Computed values

1. Rb2Ra3Br8 (C2/m): r²SCAN+rVV10 atomic volume 49.0 Å^3/atom